We ran optB86b-vdW on r²SCAN geometries on In migration by the vacancy mechanism in TiSi2 (space group Cmcm) (on Si's site, paired with a vacancy of Si, axes a < c < b) (remark: the same calculation in r2SCAN missed its lab check) and found that its activation energy of diffusion at a fixed vacancy concentration is 0.50 eV.
When Zr diffusing by the vacancy mechanism in Al3 Ru2 (space group I4/mmm) (starting from Zr on Ru's site and a vacancy of Ru, whose lowest pair has Zr moved to Al's site) is calculated with PBEsol on r²SCAN geometries (remark: the same calculation in r2SCAN missed its lab check), the activation energy of diffusion at a fixed vacancy concentration is 2.80 eV.